Calculated properties

Formula, System, Functional, Remark, Result
"hydroxylated α-Al2O3(0001), with 5.1 terminal OH and 5.1 bridging OH per nm²", "C atom (bonded to 3 H and C; 2.4 Å above the adsorbate-free surface's top heavy atom) of intact adsorbed acetylacetone (enol), coverage 0.73 per nm²", r2SCAN+rVV10, a bond of the surface opens, d(C–H) 1.09 Å; internuclear distance of the carbon-carbon bond 1.49 Å
amorphous HfO2 surface with F at an areal density of 6.7 atoms/nm², "C atom (bonded to 2 H, C and Al; C-C 1.54 Å, C-Al 2.01 Å) of intact adsorbed AlEt3, adsorbate coverage of 0.84 per nm²", r2SCAN+rVV10, "one small patch, and a learned potential made the glass; the surface is metastable, as it has a lower form", d(C–H) 1.10 Å; vertical distance above the highest heavy atom of the adsorbate-free surface -0.8 Å
α-cristobalite SiO2(101) with 4.9 single silanols per nm², "C atom (in C4H12NO3Si; bonded to 3 H and C; one of 3 alike) of the adsorbed product of the step O-SiH2(NHtBu)* + O3 → O-SiH(NHtBu)(OOOH)* (earlier: SiH2(NHtBu)2 binds at O-H and loses NHtBu as tBuNH2), coverage 0.61 per nm²", r2SCAN+rVV10, the product may have lower forms, d(C–H) 1.09 Å; internuclear distance of the carbon-carbon bond 1.52 Å; vertical distance above the highest heavy atom of the adsorbate-free surface 3.3 Å